Computed values

Crystal; Symmetry; Theory; Remark; Highest zone-center phonon frequency [cm-1]
tetragonal Hf4InSn; P4/mcc; SevenNet-0 (machine-learned potential); without LO-TO splitting; 234
tetragonal La3Zn2; I4/mmm; DFT (PBEsol); without LO-TO splitting; 125